Compound & Space group & System & Method & Remark & Result \\
\hline
Ag6Au2Mn & C2/m & (001) facet, 6.0 Å film & EV93 & - & calculated band gap 0.00 eV \\
AlAuClBr3 & - & I substituting for Br (site 2 of 3) in a sheet, 1 in 18 & HSE & - & calculated widest gap near the Fermi level 4.476 eV; calculated gap between filled and empty levels 4.476 eV \\
NiPt2Ru3 & Cm & - & GGA-PBEsol & - & lowest optical phonon at the zone centre (negative if imaginary) 102.1 cm⁻¹ \\
BaCaGe & Pnma & Mg substituting for Ca, 1 in 8 & GW (G0W0 from r²SCAN) & - & calculated widest gap near the Fermi level 0.693 eV; calculated gap between filled and empty levels 0.693 eV \\
Ni3PtSi2 & P4mm & Al substituting for Si (next to 5 Ni and 4 Pt), 1 in 8 & optB86b-vdW & doubtful: it includes the strain energy of another functional's geometry & substitution energy -0.16 eV \\
Ag7Rh & Fm-3m & - & r²SCAN & - & lattice constant a 8.122 Å \\
Os2SrO6 & P-31m & (10-11) facet, 10.2 Å film & HISS+SOC & - & ionization potential 5.02 eV \\
FeCa4O5 & I4/m & (110) facet, 10.4 Å film & PBEsol+U & - & largest spin moment on one atom 3.708 μB \\
BiSeO3Cl & P212121 & Sb substituting for Se, 1 in 4 & HSE & - & calculated widest gap near the Fermi level 2.746 eV; calculated gap between filled and empty levels 1.594 eV; net spin moment of the cell 1 μB; largest spin moment on one atom 0.167 μB \\
1T-NbSe2 & - & Y substituting for Nb, 1 in 9 & r²SCAN+rVV10 & - & lattice constant a 3.563 Å; lattice constant c 6.234 Å; mean distance from the doped site to its 6 nearest neighbours 2.755 Å; change in volume per atom 3.534 % \\
CaGa2Sn & Pnma & (100) surface, 10.7 Å film & r²SCAN & - & work function 3.72 eV \\
ZnBeS2 & Pmn21 & (110) facet, 9.7 Å film & SCAN & - & electron affinity 3.50 eV \\
Ga2Au6Ca & P-31m & - & GGA-PBEsol & - & density of states within about 0.4 eV of the Fermi level 0.328 states/eV per atom \\
Rh5Si3 & Pbam & - & DFT-LDA & - & density of states within about 0.4 eV of the Fermi level 0.476 states/eV per atom \\
MoWS4 & - & neutral Mo vacancy defect in a sheet, 24-atom cell & HSE & - & electron affinity 5.54 eV \\
PtHf3S4Te4 & P2/m & neutral S self-interstitial, 24-atom cell, from the pure elements & DFT-LDA & doubtful: it includes the strain energy of another functional's geometry & formation energy -0.93 eV \\
Al2YInN4 & P3m1 & Ti substituting for Al (site 1 of 2), under +3% of biaxial strain in the (0001) plane (on the ordered crystal's own axes), 1 in 8 & HSE & - & calculated widest gap near the Fermi level 2.181 eV; calculated gap between filled and empty levels 0.000 eV \\
Ga2In5P3Sb4 & Cm & Hg substituting for In (site 3 of 5), 1 in 15 & PET-MAD-S 1.6 (machine-learned potential) & - & substitution energy 0.77 eV \\
Ni4PdCo3 & Pmm2 & Ga substituting for Co (next to 6 Co, 2 Ni and 4 Pd), 1 in 12 & r²SCAN & - & substitution energy -0.83 eV \\
TaNbNi & Fmmm & Pt substituting for Ni, 1 in 12 & r²SCAN & - & density of states within about 0.4 eV of the Fermi level 0.900 states/eV per atom \\
Pd5S2 & P-1 & Cu substituting for Pd (10-fold site), 1 in 20 & r²SCAN & - & substitution energy 0.14 eV \\
Al2GaZnMg & I4mm & Pb substituting for Mg, 1 in 5 & HSE & - & substitution energy 0.68 eV \\
MoMg3O6 & R3 & neutral Mg vacancy defect (site 3 of 3), 70-atom cell, from the pure elements & GGA-PBEsol & - & formation energy 8.15 eV \\
Al3Nb2 & C2/m & - & v2-sregTM & - & density of states within about 0.2 eV of the Fermi level 0.463 states/eV per atom \\
Bi2S3 & P-1 & neutral Bi vacancy defect (site 3 of 3), 30-atom cell & DD-r²SCANH & doubtful & net spin moment of the cell 0.000 μB; largest spin moment on one atom 0.000 μB \\
MnP-type WP & Pnma & (010) surface, 4.8 Å film & rMS-RPBEl & - & work function 4.50 eV \\
AlPS4 & C2/m & - & HISS & - & calculated widest gap near the Fermi level 3.531 eV; calculated gap between filled and empty levels 3.531 eV \\
Cu2Pt3Fe & Cmmm & (010) facet, 11.7 Å film & GGA-PBEsol & - & work function 5.19 eV \\
HfFeMnSi2 & I-4m2 & (100) facet, 7.4 Å film & HLE17 & doubtful & work function 5.10 eV \\
ilmenite-type ZnGeO3 & R-3 & Te substituting for Ge, 1 in 8 & r²SCAN & - & substitution energy 4.35 eV \\
Fe2Co3Ni3 & P-1 & Ru substituting for Fe, 1 in 8 & GGA-PBEsol & - & substitution energy 0.46 eV \\
Mg2C3 & C2/m & (010) facet, 9.3 Å film & r²SCAN & - & electron affinity 2.19 eV \\